Computed values

crystal & space group & functional & bulk modulus [GPa] \\
\hline
Ti2WPt & Fm-3m & r²SCAN & 214 \\
Ca$_{3}$LaCo$_{4}$N$_{4}$ & P-42m & r²SCAN & 108 \\
Ca4MgFe8O17 & C2 & r2SCAN+U & 147 \\
AgZn$_{2}$InSe$_{4}$ & R3m & r2SCAN+rVV10 & 68 \\
La3Pd3Ge & Imm2 & r²SCAN & 72 \\
Ni4Pd & R-3m & r2SCAN+rVV10 & 215 \\
NdNiSb & F-43m & r²SCAN & 91 \\
CoB4O6F2 & P-3 & r2SCAN+U+rVV10 & 100 \\